DFT results

Calculations on Hf6CoTe2 (No. 189) (using the Hf6CoSe2 cell parameters) with DFT (PBEsol) yield a DOS within ~0.2 eV of E_F of 0.509 states/eV per atom.
Calculations on NbMn2Te6 (No. 12) with optB88-vdW yield a DOS within ~0.2 eV of E_F of 0.502 states/eV per atom, a near-E_F spin polarization of -37.35 % and a highest spin moment of any atom of 2.565 μB.